Compound; Space group; System; Functional; Remark; Result
(100)-oriented Al2 In3 N2 P3 surface; Imm2, no. 44; 5.6 Å slab; HSE12s; -; theoretical smallest direct gap 1.083 eV
(100)-oriented tetragonal YOCl surface; -; 5.8 Å slab; HSE06@PBE; -; theoretical smallest direct gap 5.450 eV
(11-20)-oriented C1 F1 Fr1 O3 Pb1 surface; P-6m2, no. 187; 10.8 Å slab; DFT (PBEsol); doubtful: the cells may differ in a second way, such as a distortion that only some of them made, so their differences needn't come from the stated change; theoretical smallest direct gap 3.329 eV
K1 Te1; P6_3/mmc, no. 194; -; HSE06 hybrid DFT; -; theoretical smallest direct gap 1.503 eV
Zn5S2Te3; I-4m2; (100) surface, 6.2 Å film; HSE12s; doubtful: the cells may differ in a second way, such as a distortion that only some of them made, so their differences needn't come from the stated change; theoretical smallest direct gap 2.326 eV
As1 Co1 V1; -; (110) film, approximately 8 Å thick, indexed in the ordered unit cell, with Ir on the outermost Co sites; HSE06 hybrid DFT; -; theoretical smallest direct gap 0.655 eV
Hf3 S4 Se1 Te1; Cm, no. 8; sheet, 2L; HSE06+D3; -; theoretical smallest direct gap 0.902 eV
Sc2Ga3AlN6; C2/m; (100) surface, 13.6 Å film; HISS+SOC; -; theoretical smallest direct gap 2.600 eV
Cd4 Se1 Te4 Zn1; I-4m2, no. 119; -; r2SCAN meta-GGA; -; theoretical smallest direct gap 1.099 eV
(010)-oriented Ca1 F6 Ti1 surface; C2/m, no. 12; 11.6 Å slab; DFT-LDA; -; theoretical smallest direct gap 3.889 eV
CsGaCl3; P-1; (010) surface, 19.9 Å film; r2SCAN meta-GGA; -; theoretical smallest direct gap 4.357 eV
(100)-oriented Cd1 Se4 Te1 Zn4 surface; Imm2, no. 44; 8.2 Å slab; DFT-LDA; -; theoretical smallest direct gap 1.443 eV
(100)-oriented Ag1 S1 Sb1 surface; Pnma, no. 62; 6.2 Å slab; r2SCAN meta-GGA; -; theoretical smallest direct gap 1.077 eV
Ag2 Be1 S4 Sn1; I-42m, no. 121; -; DFT (PBEsol); -; theoretical smallest direct gap 0.245 eV
(010)-oriented Al2 Ge2 O7 surface; P2_1/c, no. 14; 9.6 Å slab; HSE06 hybrid DFT; -; theoretical smallest direct gap 4.824 eV
La3CuO6; P2/m; (110) surface, 12.6 Å film; r2SCAN meta-GGA; -; theoretical smallest direct gap 0.994 eV
(11-20)-oriented O6 Pt1 Sr1 W1 surface; P312, no. 149; 5.2 Å slab; SCAN+rVV10; doubtful: a missing or small moment may come from starting with too little spin, or none; theoretical smallest direct gap 0.310 eV
(11-20)-oriented Cl6 Ir1 Mg1 Rb1 surface; P312, no. 149; 6.3 Å slab; HSE06 hybrid DFT; -; theoretical smallest direct gap 2.368 eV
RbNa4I5; C2/m; (010) surface, 9.3 Å film; DFT-LDA; -; theoretical smallest direct gap 3.276 eV
(100)-oriented Cd1 Ge1 S4 Tl2 surface; I-42m, no. 121; 3.8 Å slab; HSE06 hybrid DFT; -; theoretical smallest direct gap 1.593 eV
HgTl4S2; P-1; -; HISS+SOC; -; "theoretical smallest direct gap 1.397 eV; reciprocal of the direction-averaged inverse hole effective mass 0.320 m0"
Cs1 H2 N1; P2_1/m, no. 11; -; PBEsol+D3(BJ); -; theoretical smallest direct gap 1.841 eV
La1 S1 Se1 Tl1; R3m, no. 160; -; N12-SX; -; theoretical smallest direct gap 3.161 eV
(100)-oriented Cd2 F5 K1 surface; Immm, no. 71; 7.0 Å slab; HISS; -; theoretical smallest direct gap 6.414 eV
ZnBi2F8; C2/m; (010) surface, 11.0 Å film; r²SCAN+D3(BJ); -; theoretical smallest direct gap 4.915 eV
(010)-oriented I5 Li2 Rb3 surface; Immm, no. 71; 6.1 Å slab; r²SCAN+D3(BJ)-ATM; -; theoretical smallest direct gap 4.260 eV
(11-20)-oriented In1 O3 Sc1 surface; R3m, no. 160; 6.8 Å slab; DFT-LDA; -; theoretical smallest direct gap 2.485 eV
(11-20)-oriented Al1 O3 Sn1 surface; P-31m, no. 162; 5.0 Å slab; HISS; -; theoretical smallest direct gap 4.591 eV
(010)-oriented Cu1 O3 Y1 surface; Pbcm, no. 57; 18.2 Å slab; DFT (PBEsol); -; theoretical smallest direct gap 0.834 eV
As1 Cu1 Ga2 Se2; Cmc2_1, no. 36; -; r²SCAN+D3(BJ)-ATM; -; theoretical smallest direct gap 0.507 eV
MgCu2SiSe4; I-42m; (100) surface, 5.7 Å film; HSE06 hybrid DFT; doubtful: the cells may differ in a second way, such as a distortion that only some of them made, so their differences needn't come from the stated change; theoretical smallest direct gap 3.453 eV
(001)-oriented Ba1 Ir1 O5 surface; P-1, no. 2; 13.2 Å slab; HSE12s; doubtful; theoretical smallest direct gap 0.411 eV